DFT results

compound, case, theory, remark, result
cubic SrTiO₃ (Pm-3m) containing 1.0×10²¹ cm⁻³ substitutional La on Sr sites (6.25% site fraction), "periodic dopants in charge state q = 0, undoped lattice parameters from r2SCAN, w/o SOC", TASK on r2SCAN geometries, not checked against measurements; forms that distort the whole host were lower, E_F − E_CBM 0.137 eV
Zn₂SnO₄ (P₄₁₂₂) with a 3.12% In fraction on the Zn sublattice (7.7×10²⁰ cm⁻³), "periodically repeated neutral dopants, site with 6 O neighbors and point symmetry 2, r2SCAN lattice constants of the pristine host, no SOC", TASK on r2SCAN geometries, "not checked against measurements; another form is close in energy, and other methods may prefer it", E_F − E_CBM 0.888 eV
"I-doped InGaZnO₄ (R3m, 1.56% of O sites, 7.7×10²⁰ cm⁻³)", "Ga/Zn layer-ordered crystal, charge-neutral dopants repeated periodically, Ga_1Zn_3-coordinated site, cell at the pristine-host r2SCAN lattice, spin-orbit omitted", r²SCAN, not checked against measurements, "E_F relative to the CB edge (undoped host, equal number of excess electrons, jellium countercharge) 1.003 eV"
ZnO:V (P6₃mc) with [V] = 5.9×10²⁰ cm⁻³ (1.39% of Zn sites), "periodic dopants in charge state q = 0, undoped lattice parameters from r2SCAN, w/o SOC", LAK on r2SCAN geometries, not checked against measurements, "E_F − E_C (rigid-band approximation, undoped host at the same electron concentration) 0.835 eV; DOS(E_F) of the pristine host under equivalent rigid-band electron doping 1.4e+21 per eV per cm³"
MgZnO₂ (Pmc21) with 12.5% of the Mg sites occupied by In (2.6×10²¹ cm⁻³), "ordered alloy, neutral dopants in a periodic supercell, undoped r2SCAN lattice parameters, without SOC", LAK on r2SCAN geometries, not checked against measurements; the Fermi level is uncertain, E_F − E_CBM 1.389 eV
AlP (F-43m) with Se on 1.56% of the P sites (3.8×10²⁰ cm⁻³), "periodic array of neutral dopants, at the undoped r2SCAN lattice, no spin-orbit coupling", TASK on r2SCAN geometries, not checked against measurements, "E_F relative to the CB edge (undoped host, equal number of excess electrons, jellium countercharge) 0.247 eV"
"InAs:Hf (F-43m, N_Hf = 5.6×10²⁰ cm⁻³, 3.12% of In sites)", "periodically arranged neutral impurities, cell dimensions from r2SCAN+rVV10 for the undoped crystal, no spin-orbit interaction", r²SCAN, "not checked against measurements; dopant states pin the Fermi level, so the carrier count is an estimate", "E_F − E_C (rigid-band approximation, undoped host at the same electron concentration) 1.231 eV; DOS(E_F) of the pristine host under equivalent rigid-band electron doping 2.2e+21 per eV per cm³"
"CdS:I (wurtzite, P63mc) with I_S on 6.25% of the S sublattice, 1.2×10²¹ cm⁻³", "periodically arranged neutral impurities, cell dimensions from r2SCAN+rVV10 for the undoped crystal, no spin-orbit interaction", LAK on r2SCAN geometries, not checked against measurements, "E_F − E_C (rigid-band approximation, undoped host at the same electron concentration) 1.285 eV; DOS(E_F) of the pristine host under equivalent rigid-band electron doping 2.3e+21 per eV per cm³"
"Ti-doped InGaZnO₄ (R3m, 4% of In sites, 4.9×10²⁰ cm⁻³)", "crystalline, Ga and Zn in distinct layers, ordered neutral dopants, lattice constants fixed at pristine r2SCAN values, SOC neglected", TASK on r2SCAN geometries, "not checked against measurements; dopant states pin the Fermi level, so the carrier count is an estimate", "E_F − E_C (rigid-band approximation, undoped host at the same electron concentration) 0.646 eV; DOS(E_F) of the pristine host under equivalent rigid-band electron doping 1.1e+21 per eV per cm³"
InN (space group P6_3mc) doped with 8.9×10²⁰ cm⁻³ of O replacing 2.78% of the N atoms, "periodic dopants in charge state q = 0, undoped lattice parameters from r2SCAN, w/o SOC", LAK on r2SCAN geometries, not checked against measurements, E_F − E_CBM 1.510 eV
Sb-doped diamond (Fd-3m) with [Sb] = 5.5×10²¹ cm⁻³ (3.12 at.% on C sites), "periodic dopants in charge state q = 0, undoped lattice parameters from r2SCAN, w/o SOC", r²SCAN, not checked against measurements, "E_F relative to the CB edge (undoped host, equal number of excess electrons, jellium countercharge) 0.643 eV"
cubic ZnS (F-43m) containing 1.6×10²¹ cm⁻³ substitutional Br on S sites (6.25% site fraction), "periodic dopants in charge state q = 0, undoped lattice parameters from r2SCAN, w/o SOC", LAK on r2SCAN geometries, not checked against measurements; the sampled k-points may miss some valleys, "E_F relative to the CB edge (undoped host, equal number of excess electrons, jellium countercharge) 1.075 eV"
InN (space group P6_3mc) doped with 8.9×10²⁰ cm⁻³ of S replacing 2.78% of the N atoms, "periodic dopants in charge state q = 0, undoped lattice parameters from r2SCAN, w/o SOC", HSE06 on r2SCAN geometries, not checked against measurements, "E_F − E_C (rigid-band approximation, undoped host at the same electron concentration) 1.563 eV; DOS(E_F) of the pristine host under equivalent rigid-band electron doping 1.5e+21 per eV per cm³"
MgZnO₂ (Pmc21) with 6.25% of the Mg sites occupied by Al (1.3×10²¹ cm⁻³), "ordered alloy, neutral dopants in a periodic supercell, undoped r2SCAN lattice parameters, without SOC", HSE06 on r2SCAN geometries, not checked against measurements, E_F − E_CBM 1.133 eV
ZnTe (F-43m) with I on 3.12% of the Te sites (5.6×10²⁰ cm⁻³), "periodic array of neutral dopants, at the undoped r2SCAN+rVV10 lattice, no spin-orbit coupling", LAK on r2SCAN geometries, not checked against measurements; the sampled k-points may miss some valleys, "E_F relative to the CB edge (undoped host, equal number of excess electrons, jellium countercharge) 0.482 eV"
"MgZnO₂ (Pmc2₁) with Ce replacing 3.12% of the Mg atoms, a dopant density of 6.6×10²⁰ cm⁻³", "ordered alloy, neutral dopants in a periodic supercell, undoped r2SCAN lattice parameters, without SOC", TASK on r2SCAN geometries, not checked against measurements, "E_F − E_C (rigid-band approximation, undoped host at the same electron concentration) 0.687 eV; DOS(E_F) of the pristine host under equivalent rigid-band electron doping 1.6e+21 per eV per cm³"
"MgZnO₂ (Pmc2₁) with H replacing 1.56% of the O atoms, a dopant density of 6.6×10²⁰ cm⁻³", "ordered alloy, periodic array of neutral dopants, site beside 2 Mg and 2 Zn, at the undoped r2SCAN lattice, site symmetry m, no spin-orbit coupling", TASK on r2SCAN geometries, "not checked against measurements; another form is close in energy, and other methods may prefer it", "E_F − E_C (rigid-band approximation, undoped host at the same electron concentration) 0.687 eV; DOS(E_F) of the pristine host under equivalent rigid-band electron doping 1.6e+21 per eV per cm³"
"Zn₂SnO₄ (P₄₁₂₂):Mo_Zn 6.25%, 1.5×10²¹ cm⁻³", "ordered array of neutral impurities, 6 nearest-neighbor O, pure host's r2SCAN lattice, spin-orbit coupling neglected", r²SCAN, not checked against measurements, "E_F − E_C (rigid-band approximation, undoped host at the same electron concentration) 1.380 eV; DOS(E_F) of the pristine host under equivalent rigid-band electron doping 2.2e+21 per eV per cm³"
ZnTe (F-43m) at 6.25% Br occupancy of the Te site (1.1×10²¹ Br atoms per cm³), "periodically arranged neutral impurities, cell dimensions from r2SCAN+rVV10 for the undoped crystal, no spin-orbit interaction", HSE06 on r2SCAN geometries, not checked against measurements; the sampled k-points may miss some valleys, "E_F relative to the CB edge (undoped host, equal number of excess electrons, jellium countercharge) 0.724 eV"
"Nb-doped InGaZnO₄ (R3m, 6.25% of In sites, 7.7×10²⁰ cm⁻³)", "Ga and Zn in different layers, q = 0 dopant with periodic images, r2SCAN lattice of the undoped host, site point group 3m, no SOC", LAK on r2SCAN geometries, "not checked against measurements; another form is close in energy, and other methods may prefer it", "E_F relative to the CB edge (undoped host, equal number of excess electrons, jellium countercharge) 0.973 eV"
"Si-doped InN (P63mc, 6.25% of In sites substituted, 2.0×10²¹ cm⁻³)", "periodic dopants in charge state q = 0, undoped lattice parameters from r2SCAN, w/o SOC", r²SCAN, not checked against measurements, "E_F relative to the CB edge (undoped host, equal number of excess electrons, jellium countercharge) 2.067 eV"